bare α-quartz SiO2(0001), closed by siloxane bridges, reaction HfCl4 → HfCl3* + Cl* (dissociative adsorption), lateral cell area of 1.44 nm² | ωB97M-V//r2SCAN+rVV10 (remark: r2SCAN+rVV10 missed its lab check on barriers; a lower path may exist; may be largely strain; the saddle may be that of another motion) | activation energy with respect to the adsorbed reactant 3.98 eV | E_TS relative to separated reactants 3.53 eV | reverse barrier height E_b,rev 0.52 eV | energetic span of the reaction path (largest rise from any state to a later one) 3.98 eV
fluorinated (10-10)-oriented wurtzite ZnO, fluorine areal density 11.9×10¹⁴ cm⁻², ligand transfer F* + SiBr4 → Br* + SiFBr3, which hands Br to a top Zn atom (originally bonded to 4 F and 1 O), A = 1.34 nm² per surface cell | r2SCAN+rVV10 (remark: this method missed its lab check on barriers; the surface is metastable, as it has a lower form) | reaction barrier with respect to the adsorbed reactant 0.38 eV | transition state energy with respect to the separated reactants -0.22 eV | reverse activation energy from the adsorbed products 1.59 eV | effective activation energy E_a,eff (largest uphill climb from any state to a later one, desorption included) 0.56 eV